Computed values

formula  system  method  remark  Gibbs energy rise at 25 °C (between the two points that set ωB97M-V's barrier) [kJ/mol]
aqueous WO2(OH)-OWO2OH + H3PO4 reaction (W–O cleavage, WO3 cluster model)  pathway with the entering group first bound to the metal, at 1 M etchant with 3 more explicit waters  B3LYP-D4/C-PCM  this method missed its lab check; rough, as its top isn't a saddle; the metal has fewer neighbors than in many solids, so may react far more easily than its film; the metal may hold too few waters; ωB97M-V's barriers on metals are below measured ones; forms with a further bridge, which can be much lower, were left out  16.0
the aqueous cleavage of the Si-C bond of SiF3-CH(SiH3)2 (a cluster model of SiC or SiCO) by water  3 further explicit waters, in pure water, associative path  B3LYP-D4/C-PCM  this method missed its lab check  163.8
Si–C bond-breaking reaction of Si(OH)F2-CH2SiH3 (a cluster modeling SiC or SiCO) with OH⁻ in water  microsolvated by 3 extra waters, 1 mol/L etchant, associative route  B3LYP-D4/C-PCM  this method missed its lab check  135.2
aqueous cleavage of the Si-O bond of Si(OSi(OH)3)2F-OSi(OH)3 (a cluster model of SiO2) by H3PO4  microsolvated by 3 extra waters, 1 mol/L etchant, associative route  B3LYP-D4/C-PCM  this method missed its lab check  47.8
aqueous InCl2(H2O)-SbH2 + HCl reaction (In–Sb cleavage, InSb cluster model)  3 more waters included explicitly, 1 mol dm⁻³ etchant with its components already associated, metal first takes up the new ligand  B3LYP-D4/C-PCM  this method missed its lab check; the metal has fewer neighbors than in many solids, so may react far more easily than its film; the metal may hold too few waters; ωB97M-V's barriers on metals are below measured ones  80.7
the aqueous cleavage of the Si-O bond of Si(CH3)(OH)2-OSiH3 (a cluster model of a low-k organosilicate) by water (helped by NH3)  3 further explicit waters, etchant at 1 mol/L, associative path  B3LYP-D4/C-PCM  this method missed its lab check  74.1
Si–H bond oxidation in SiH3-H by aqueous HO2⁻  3 extra explicit H2O, [etchant] = 1 M, multistep oxidation pathway  B3LYP-D4/C-PCM  this method missed its lab check  80.7
the aqueous cleavage of the Ga-N bond of [Ga(OH)3-NH2]⁻ (a cluster model of GaN in an alkali) by F⁻  3 further explicit waters, etchant at 1 mol/L, a path on which the metal first binds the new group  B3LYP-D4/C-PCM  this method missed its lab check; continuum solvation is poor at so high a charge; the metal has fewer neighbors than in many solids, so may react far more easily than its film; the metal may hold too few waters; ωB97M-V's barriers on metals are below measured ones  39.8
wet-etch step in which HF2⁻(aq) breaks the Ge-Ge bond of GeH(GeH3)(SiH3)-GeH3 (cluster model of SiGe)  direct mechanism with no adduct intermediate, 3 additional explicit waters, etchant concentration 1 mol/L  B3LYP-D4/C-PCM  this method missed its lab check; ωB97M-V's barriers for Ge and SiGe are far above those from measured etch rates  167.8
Si–C bond-breaking reaction of SiF3-CH2SiH3 (a cluster modeling SiC or SiCO) with OH⁻ in water  microsolvated by 3 extra waters, 1 mol/L etchant, associative route  B3LYP-D4/C-PCM  this method missed its lab check  152.2
aqueous-phase scission of the germanium–oxygen bond in Ge(OH)2F-OGe(OH)3 (a molecular model for GeO2) by the HF2⁻ ion  microsolvated by 3 extra waters, 1 mol/L etchant, associative route  B3LYP-D4/C-PCM  this method missed its lab check  38.2
the aqueous cleavage of the Zr-N bond of Zr(OH)3-NHZr(OH)3 (a cluster model of the oxidised surface of a nitride of Zr) by H3PO4  3 further explicit waters, etchant at 1 mol/L, a path on which the metal first binds the new group  B3LYP-D4/C-PCM  this method missed its lab check; rough, as its top isn't a saddle; the metal has fewer neighbors than in many solids, so may react far more easily than its film; the metal may hold too few waters; ωB97M-V's barriers on metals are below measured ones; forms with a further bridge, which can be much lower, were left out  56.8
aqueous cleavage of the Si-N bond of Si(SiH3)(NH2)2-NHSiH3 (a cluster model of silicon-rich nitride) by OH⁻  microsolvated by 3 extra waters, 1 mol/L etchant, associative route  B3LYP-D4/C-PCM  this method missed its lab check; ωB97M-V's Si-N barriers are far below those from measured etch rates  67.8
Ge–O hydrolysis (cluster: Ge(OH)F2-OGe(OH)3, model for: GeO2, reagent and solvent: water)  associative route in pure H₂O, 3 explicit waters in addition to the reactants  B3LYP-D4/C-PCM  this method missed its lab check  23.1
aqueous-phase scission of the silicon–oxygen bond in Si(OH)2F-OSiH3 (a molecular model for SiO2) by the H2PO4⁻ ion  microsolvated by 3 extra waters, 1 mol/L etchant, associative route  B3LYP-D4/C-PCM  this method missed its lab check  43.2
aqueous SiH3-Br + F⁻ reaction (Si–Br scission)  microsolvated by 3 extra waters, 1 mol/L etchant, associative route  B3LYP-D4/C-PCM  this method missed its lab check; rough, as its top isn't a saddle  34.5
aqueous cleavage of the B-O bond of B(OH)2-OSi(OH)3 (a cluster model of borosilicate glass) by water (helped by F⁻)  microsolvated by 3 extra waters, 1 mol/L etchant, associative route  B3LYP-D4/C-PCM  this method missed its lab check  41.4
the aqueous oxidation of the Si-Si bond of Si(SiH3)2(OH)-SiH3 (a cluster model of silicon) by Cl2  3 further explicit waters, etchant at 1 mol/L, one-step oxidation  B3LYP-D4/C-PCM  this method missed its lab check  55.3
the aqueous oxidation of the Si-H bond of Si(GeH3)3-H (a cluster model of SiGe) by HO2⁻  3 further explicit waters, etchant at 1 mol/L, multistep oxidation  B3LYP-D4/C-PCM  this method missed its lab check  87.2
oxidative reaction of H2O2 with the Si–H bond of SiH(GeH3)F–H (a molecular model of SiGe) in aqueous medium  3 extra explicit H2O, [etchant] = 1 M, multistep oxidation pathway  B3LYP-D4/C-PCM  this method missed its lab check  93.5
aqueous cleavage of the Sn-O bond of Sn(OH)3-OIn(OH)2(H2O) (a cluster model of an oxide of In, Ga, Zn or Sn, such as IGZO or ITO) by H3PO4  pathway with the entering group first bound to the metal, at 1 M etchant with 3 more explicit waters  B3LYP-D4/C-PCM  this method missed its lab check; the metal has fewer neighbors than in many solids, so may react far more easily than its film; the metal may hold too few waters; ωB97M-V's barriers on metals are below measured ones; forms with a further bridge, which can be much lower, were left out  67.2
the aqueous cleavage of the Ga-As bond of Ga(OH)2(H2O)-AsH2 (a cluster model of GaAs) by acid hydrolysis with H3O⁺  2 further explicit waters, etchant at 1 mol/L, hydrolysis  B3LYP-D4/C-PCM  this method missed its lab check; the metal has fewer neighbors than in many solids, so may react far more easily than its film; the metal may hold too few waters; ωB97M-V's barriers on metals are below measured ones  67.5
P–F bond cleavage in [PH(O)2-F]⁻ by OH⁻ in aqueous solution  direct mechanism with no adduct intermediate, 3 additional explicit waters, etchant concentration 1 mol/L  B3LYP-D4/C-PCM  this method missed its lab check; continuum solvation is poor at so high a charge  84.0
the aqueous cleavage of the Si-N bond of Si(NH2)3-NHCH3 (a cluster model of SiCN) by water (helped by H3PO4)  3 further explicit waters, etchant at 1 mol/L, associative path  B3LYP-D4/C-PCM  this method missed its lab check; probably overstates the barrier, as another protonated group would leave first; another path, with a much lower barrier, may be taken instead; ωB97M-V's Si-N barriers are far below those from measured etch rates  32.7
aqueous Si(OH)F2-OSi(OH)3 + HF reaction (Si–O cleavage, SiO2 cluster model)  microsolvated by 3 extra waters, 1 mol/L etchant, associative route  B3LYP-D4/C-PCM  this method missed its lab check  22.1
the aqueous cleavage of the Ge-Si bond of Ge(SiH3)2F-SiH3 (a cluster model of SiGe) by HF  3 further explicit waters, etchant at 1 mol/L, associative path  B3LYP-D4/C-PCM  this method missed its lab check; ωB97M-V's barriers for Ge and SiGe are far above those from measured etch rates  169.8
aqueous cleavage of the Ge-Ge bond of GeH2(GeH3)-GeH3 (a cluster model of germanium) by HF with acetic acid  3 additional explicit water molecules, 1 M preassociated etchant, direct pathway without adduct formation  B3LYP-D4/C-PCM  this method missed its lab check; ωB97M-V's barriers for Ge and SiGe are far above those from measured etch rates  164.5
aqueous cleavage of the In-O bond of In(OH)2(H2O)-OSi(OH)3 (a cluster model of a silicate of In) by acid hydrolysis with H3O⁺  3 extra explicit H2O, [etchant] = 1 M, hydrolysis pathway  B3LYP-D4/C-PCM  this method missed its lab check; the metal has fewer neighbors than in many solids, so may react far more easily than its film; the metal may hold too few waters; ωB97M-V's barriers on metals are below measured ones; forms with a further bridge, which can be much lower, were left out  38.8
cleavage of the Si–O bond in Si(CH3)3-OSiH3, a molecular model of low-k organosilicate glass, by aqueous H3PO4  direct mechanism with no adduct intermediate, 3 additional explicit waters, etchant concentration 1 mol/L  B3LYP-D4/C-PCM  this method missed its lab check  109.5
aqueous-phase rupture of the Ga–O linkage in Ga(OH)2(H2O)-OGa(OH)2(H2O), a cluster mimicking Ga2O3, by a pair of HF molecules  3 more waters included explicitly, 1 mol dm⁻³ etchant with its components already associated, metal first takes up the new ligand  B3LYP-D4/C-PCM  this method missed its lab check; the metal has fewer neighbors than in many solids, so may react far more easily than its film; the metal may hold too few waters; ωB97M-V's barriers on metals are below measured ones; forms with a further bridge, which can be much lower, were left out  44.1
GeH2(SiH3)-SiH3 + HOCl reaction in water (Ge–Si bond oxidation, cluster model of SiGe)  microsolvated by 3 additional waters, 1 mol/L etchant, concerted oxidation  B3LYP-D4/C-PCM  this method missed its lab check; ωB97M-V's barriers for Ge and SiGe are far above those from measured etch rates  91.3
hydrolysis of Ga(OH)2(H2O)–PH2 (a cluster mimicking GaP) at the Ga–P bond promoted by NH3(aq)  3 extra explicit H2O, [etchant] = 1 M, hydrolysis pathway  B3LYP-D4/C-PCM  this method missed its lab check; the metal has fewer neighbors than in many solids, so may react far more easily than its film; the metal may hold too few waters; ωB97M-V's barriers on metals are below measured ones  71.0